DFT results

trigonal Hg3Zn5S6Te2 [P3m1, No. 156], +1% axial strain along [0001] at fixed cross-section | DFT-HSE06 | calculated band-gap energy: 0.5 eV
trigonal WSnPtS6 [P3m1, No. 156], at the lattice parameters of VSnPtS6 | TASK | calculated band-gap energy: 0.0 eV